First-principles data

cubic ZnS, iridium atom occupying a zinc lattice site by DD-RSH-CAM (remark: spin-orbit coupling matters here, and is left out; less sure for a partly filled d or f shell; a charge may not be stable) -> (−/2−) double acceptor level above the valence band 4.07 eV, (−/2−) double acceptor level below the conduction band 0.02 eV
4H-SiC [P63mc], pair made of an aluminum atom occupying a silicon lattice site and a boron atom occupying a carbon lattice site, ground-state configuration in each charge state by DD-r2SCAN (remark: not checked against measurements) -> (0/−) acceptor level above the valence band 1.04 eV, pressure coefficient of ε(0/-1) − E_V 1 meV/GPa, pressure coefficient of the energy separation from the (0/-1) level up to the CBM 2 meV/GPa
CuAu-I ordered GaInAs2 [P-4m2], pair made of a tellurium atom occupying an arsenic lattice site and a vacant indium site, chemically ordered alloy, most stable configuration at every charge state by HSE06 (remark: not checked against measurements) -> (−/2−) double acceptor level above the valence band 0.45 eV, pressure coefficient of ε(-1/-2) − E_V 4 meV/GPa, pressure coefficient of the energy separation from the (-1/-2) level up to the CBM 100 meV/GPa
α-Al2O3, bismuth atom occupying an aluminum lattice site, overall spin moment 1 μB when the defect charge is -1, 0 μB when it is -2 by r2SCAN (remark: this method missed its lab check) -> (−/2−) double acceptor level above the valence band 6.55 eV, (−/2−) double acceptor level below the conduction band 0.60 eV
zinc-blende InP [F-43m], In on P's site, net spin 1 μB at charge -1 and 0 μB at charge -2 by DD-r2SCAN -> (−/2−) double acceptor level above the valence band 1.32 eV, (−/2−) double acceptor level below the conduction band 0.16 eV
cubic GaAs, pair made of a silicon atom occupying an arsenic lattice site and a vacant gallium site, overall spin moment 1 μB when the defect charge is -1, 0 μB when it is -2 by r2SCAN (remark: one charge is never the lowest (negative U); depends on the cell's size; this method missed its lab check) -> (−/2−) double acceptor level above the valence band 0.32 eV, (−/2−) double acceptor level below the conduction band 0.64 eV
rutile (TiO2), nickel atom occupying a titanium lattice site, overall spin moment 1 μB when the defect charge is -1, 2 μB when it is -2 by HSE06 (remark: depends on the cell's size) -> (−/2−) double acceptor level above the valence band 0.82 eV, (−/2−) double acceptor level below the conduction band 2.60 eV
zircon (ZrSiO4), calcium atom occupying a silicon lattice site by DD-RSH-CAM -> (3+/+) transition level above the valence band 2.11 eV, (3+/+) transition level below the conduction band 5.89 eV
Si2CN4 [Aea2], rhodium atom occupying a carbon lattice site by r2SCAN with HSE06 band edges (remark: less sure for a partly filled d or f shell; an unsure finite-size correction; the carriers may be the host's own; a charge may not be stable; the host's gap may be too narrow) -> (2−/3−) triple acceptor level above the valence band 4.98 eV, (2−/3−) triple acceptor level below the conduction band 0.79 eV
ZrHfO4 [Pc], oxygen divacancy, first O site with 2 Hf and 1 Zr neighbours (average 2.11 Å), second O site with 2 Hf and 2 Zr neighbours (average 2.19 Å), total moment 1 μB in the -1 charge state and 0 μB in the -2 state, -1 state in a metastable structure by HSE06 (remark: one charge is never the lowest (negative U)) -> (−/2−) double acceptor level above the valence band 4.85 eV, (−/2−) double acceptor level below the conduction band 0.77 eV
Si_Sn in free-standing puckered monolayer SnS by r2SCAN+rVV10 (remark: the same atoms are lower as another defect; one charge is never the lowest in HSE06 (negative U); such values missed their lab check) -> (0/−) acceptor level above the valence band 2.16 eV, (0/−) acceptor level below the conduction band -0.29 eV, position of the 0/-1 defect transition level relative to E_vac -2.80 eV
substitutional defect As_Se in an unsupported 1T-SnSe2 sheet one monolayer thick by HSE06 (remark: the same atoms are lower as another defect; such values missed their lab check) -> (+/−) transition level above the valence band 0.97 eV, (+/−) transition level below the conduction band 0.55 eV, position of the +1/-1 defect transition level relative to E_vac -5.61 eV
Pd_W point defect in suspended monolayer 2H-WSe2 by rev-vdW-DF2 (remark: such values missed their lab check) -> (+/0) donor level above the valence band 0.11 eV, (0/−) acceptor level below the conduction band 0.50 eV
m-HfO2, pair made of a carbon atom occupying an oxygen lattice site and a lutetium atom occupying a hafnium lattice site, ground-state configuration in each charge state by DD-r2SCAN (remark: its two charges lie on unlike sites or axes; not checked against measurements) -> (3+/2+) triple donor level above the valence band 2.97 eV, pressure coefficient of ε(+3/+2) − E_V -41 meV/GPa, pressure coefficient of the energy separation from the (+3/+2) level up to the CBM 49 meV/GPa
Zn3MgSe4 [P-43m], boron atom occupying a selenium lattice site, ordered alloy by DD-RSH-CAM -> (−/2−) double acceptor level above the valence band 2.71 eV, (−/2−) double acceptor level below the conduction band 0.66 eV
single Mg atom adsorbed on a suspended 2H-MoTe2 monolayer by rev-vdW-DF2 (remark: such values missed their lab check) -> (+/0) donor level above the valence band 0.23 eV, (+/0) donor level below the conduction band 0.88 eV, position of the +1/0 defect transition level relative to E_vac -4.85 eV
zincblende CdTe [F-43m], zinc interstitial by DD-RSH-CAM (remark: a lower state may be missing; spin-orbit coupling matters here, and is left out; a charge may not be stable; this method missed its lab check) -> (2+/+) double donor level above the valence band 1.54 eV, (2+/+) double donor level below the conduction band 0.42 eV, (+/0) donor level above the valence band 1.56 eV, (+/0) donor level below the conduction band 0.40 eV
N-site Fe substitutional in a freestanding hexagonal BN sheet by HSE06 (remark: such values missed their lab check) -> (2+/+) double donor level above the valence band -1.25 eV, position of the +2/+1 defect transition level relative to E_vac -7.81 eV, (+/0) donor level above the valence band 1.83 eV, position of the +1/0 defect transition level relative to E_vac -4.74 eV, (0/−) acceptor level above the valence band 4.60 eV, position of the 0/-1 defect transition level relative to E_vac -1.97 eV
rocksalt MgO, titanium atom occupying a magnesium lattice site, overall spin moment 0 μB when the defect charge is +2, 1 μB when it is +1 by DD-r2SCAN -> (2+/+) double donor level above the valence band 3.81 eV, (2+/+) double donor level below the conduction band 4.81 eV
zinc-blende AlAs [F-43m], Ge on Al's site, net spin 0 μB at charge +1 and 1 μB at charge 0 by DD-r2SCAN -> (+/0) donor level above the valence band 1.94 eV, (+/0) donor level below the conduction band 0.41 eV
orthorhombic Sb2S3, bismuth atom occupying a sulfur lattice site, Wyckoff 4c, CN = 3 (Sb), d_avg = 2.75 Å by DD-RSH-CAM (remark: spin-orbit coupling matters here, and is left out; this method missed its lab check) -> (5+/3+) transition level above the valence band 0.46 eV, (5+/3+) transition level below the conduction band 1.36 eV
diamond cubic Si [Fd-3m], silicon self-interstitial, overall spin moment 0 μB when the defect charge is 0, 1 μB when it is -1 by r2SCAN (remark: one charge would lose its carrier to a band; this method missed its lab check) -> (0/−) acceptor level above the valence band 0.79 eV, (0/−) acceptor level below the conduction band -0.01 eV
AlGa3P4 [P-43m], chromium atom occupying an aluminum lattice site, ordered alloy by DD-RSH-CAM (remark: less sure for a partly filled d or f shell; this method missed its lab check) -> (+/0) donor level above the valence band 0.13 eV, (+/0) donor level below the conduction band 2.25 eV, (0/−) acceptor level above the valence band 0.98 eV, (0/−) acceptor level below the conduction band 1.40 eV
β-Ga2O3, pair made of an iron atom occupying a gallium lattice site and a silicon atom occupying a gallium lattice site, ground-state configuration in each charge state by r2SCAN (remark: its two charges lie on unlike sites or axes; not checked against measurements) -> (+/0) donor level above the valence band 2.77 eV, pressure coefficient of ε(+1/0) − E_V 18 meV/GPa, pressure coefficient of the energy separation from the (+1/0) level up to the CBM 27 meV/GPa